DFT results

According to r2SCAN molecular dynamics, a recoiling Se atom in WSe2 (2H polytype, bonded to 3 W, 150-atom cell at 0 K, at r2SCAN+rVV10's lattice, kicked along [0.8 -1 0.2 -0.14], 60° from pointing at a bonded neighbour, on a line that passes 1.5 Å from the Se atom 3.0 Å ahead) (remark: may be off, as a trajectory didn't conserve energy well) has a maximum displacement of the primary knock-on atom after a recoil of 15.7 eV of 5.12 Å.